Simulation summary

Crystal & Space group & System & Method & Remark & Result & measured \\
\hline
SnPbAs2 & R3m & on the lattice of SnSbAs2 & r2SCAN+rVV10 & - & electronic DOS in a window of about ±0.2 eV centered on the Fermi energy 0.415 states/eV per atom; average Fermi velocity 7.573 10⁵ m/s & - \\
Mg2Pt2ZnIn & P-4m2 & at 2 GPa & r2SCAN meta-GGA & - & cell volume per atom 19.4 Å³ per atom & - \\
1T-tantalum diselenide & - & - & r2SCAN+rVV10 & - & bulk modulus B 42 GPa & TaSe2 (phase not stated): bulk modulus = 44 GPa \\
In2PAs & P-3m1 & - & PET-OMat-S (machine-learned potential) & - & cell volume per atom 22.9 Å³ per atom & - \\
Pd2Co3Pt2Ni & I-4m2 & -1.5% biaxial strain in the (100) plane & r2SCAN meta-GGA & doubtful: the cells may differ in a second way, such as a distortion that only some of them made, so their differences needn't come from the stated change & electronic DOS in a window of about ±0.2 eV centered on the Fermi energy 0.769 states/eV per atom & - \\
MgLa2GeO6 & R-3 & - & WC & doubtful & hole effective mass m_h* harmonically averaged over directions 1.671 m_e & - \\
La3YAu4Ge4 & C2/m & - & r2SCAN+SOC & doubtful: it includes the strain energy of another functional's geometry & formation energy per atom -0.98 eV/atom & - \\
Ta4Cr3C7 & R3 & spins parallel & r2SCAN meta-GGA & - & electronic DOS in a window of about ±0.4 eV centered on the Fermi energy 0.258 states/eV per atom; spin polarization around the Fermi energy 8.56 %; max. atomic spin moment m_s 2.599 Bohr magnetons & - \\